bare Pt(111), surface Pt atom (bonded to 9 Pt, and to N of the adsorbate; 0.1 Å above the adsorbate-free surface's top heavy atom) beside intact adsorbed NH3, coverage 0.94 per nm² by RPBE ΔSCF on r2SCAN+rVV10 geometries => BE(Pt 4f7/2) relative to the Fermi edge with single-line experimental calibration 71.36 eV, binding energy offset of the platinum 4f7/2 photoemission peak from the substrate's own peak 0.30 eV